r2SCAN+rVV10 gives the (001) surface of Ta7Nb2Bi (C2/m) a work function of 4.12 eV.
r2SCAN+rVV10 gives a (110)-oriented surface of CsFe(CN)3 (Fm-3m) (no spin) a surface energy of 1.07 J/m².
r2SCAN+rVV10 predicts that NiSbS (P213) has a net moment of 0.00 μB per atom.
HSE gives BiGaO3 (Pcca) a theoretical least direct gap of 3.17 eV.